Computed values

413 MAX phase AlTi<sub>4</sub>N<sub>3</sub>
functional: r²SCAN
in-plane strain for the best match to the ZnO(0001) substrate without symmetry breaking: 6.0 %
smallest commensurate supercell area on ZnO(0001) with strain ≤ 2%: 145 Å²
misfit strain ε on the ZnO(0001) substrate (optimal simple match with symmetry preserved): 8.6 %
ε<sub>misfit</sub> on ZnO(0001) (best simple lattice match): 8.6 %

InTi<sub>4</sub>N<sub>3</sub> (space group P6<sub>3</sub>/mmc)
functional: r²SCAN
in-plane strain for the best match to the ZnO(0001) substrate without symmetry breaking: 7.1 %
smallest commensurate supercell area on ZnO(0001) with strain ≤ 2%: 145 Å²
misfit strain ε on the ZnO(0001) substrate (optimal simple match with symmetry preserved): 7.1 %
ε<sub>misfit</sub> on ZnO(0001) (best simple lattice match): 7.1 %

Y<sub>2</sub>Hf<sub>2</sub>N<sub>3</sub> (space group R-3m)
functional: r²SCAN
in-plane strain for the best match to the ZnO(0001) substrate without symmetry breaking: 3.2 %
misfit strain ε on the ZnO(0001) substrate (optimal simple match with symmetry preserved): 3.2 %
ε<sub>misfit</sub> on ZnO(0001) (best simple lattice match): 3.2 %